Computed values

1. CdPbF<sub>6</sub> (R-3): r2SCAN+D3(BJ) (remark: doubtful: it includes the strain energy of another functional's geometry) heat of formation -2.24 eV per atom
2. Mg<sub>2</sub>Hf<sub>2</sub>Ti (I4/mmm): HSE06 heat of formation 0.03 eV per atom
3. PtGa<sub>2</sub>S<sub>4</sub> (C2/m): BEEF-vdW (remark: doubtful: a missing or small moment may come from starting with too little spin, or none) heat of formation -0.47 eV per atom
4. BaAgGe<sub>3</sub> (I4mm): r²SCAN heat of formation -0.34 eV per atom
5. Ag<sub>2</sub>InGaF<sub>6</sub> (C2/m): PBEsol heat of formation -1.78 eV per atom
6. W<sub>2</sub>NbAl (P4<sub>2</sub>/mmc): HSE06 (remark: doubtful: it includes the strain energy of another functional's geometry) heat of formation -0.16 eV per atom
7. LaPt2In2B (P4/mmm): r²SCAN heat of formation -0.56 eV per atom
8. La<sub>2</sub>AlTe (P4/mmm): r²SCAN heat of formation -1.00 eV per atom
9. monoclinic barium platinate (C2/m): LDA (remark: doubtful: it includes the strain energy of another functional's geometry) heat of formation -1.89 eV per atom
10. BaSrSbF (P4/nmm): r²SCAN heat of formation -2.23 eV per atom
11. AuGaO<sub>2</sub> (R-3m): HSE06 heat of formation -1.19 eV per atom
12. Cd<sub>3</sub>SnS<sub>3</sub>Te (R3m): PBEsol heat of formation -0.46 eV per atom
13. La2Ru2GeSi (P4mm): PET-MAD-S 1.6 (machine-learned potential) heat of formation -0.79 eV per atom
14. AlIn<sub>2</sub>Se<sub>2</sub>S<sub>2</sub> (C2/m): LDA heat of formation -0.67 eV per atom
15. Rb<sub>3</sub>GaF<sub>6</sub> (P-1): MS0 (remark: doubtful: it includes the strain energy of another functional's geometry) heat of formation -2.84 eV per atom
16. Li<sub>5</sub>Se (P-62m): vdW-DF2 heat of formation -0.49 eV per atom
17. In4PAs2Sb (I-42m): LDA (remark: doubtful: it includes the strain energy of another functional's geometry) heat of formation -0.17 eV per atom
18. BaCo2B2 (I4/mmm): vdW-DF-cx heat of formation -0.31 eV per atom
19. Na<sub>2</sub>Li<sub>2</sub>CaP<sub>2</sub> (R-3m): PET-MAD-S 1.6 (machine-learned potential) heat of formation -0.83 eV per atom
20. HfZrZn<sub>2</sub> (P4mm): LAK heat of formation -0.15 eV per atom
21. Ca<sub>2</sub>PdPtGa<sub>4</sub>Sn<sub>2</sub> (Amm2): MS2 (remark: doubtful: it includes the strain energy of another functional's geometry) heat of formation -0.61 eV per atom
22. CsSrCl<sub>3</sub> (P4/mbm): PBEsol+D3 heat of formation -2.64 eV per atom
23. ScPt<sub>6</sub>Zn (P4/mmm): PBEsol heat of formation -0.71 eV per atom
24. La<sub>6</sub>IrO<sub>12</sub> (R-3): mBEEF (remark: doubtful: it includes the strain energy of another functional's geometry) heat of formation -3.20 eV per atom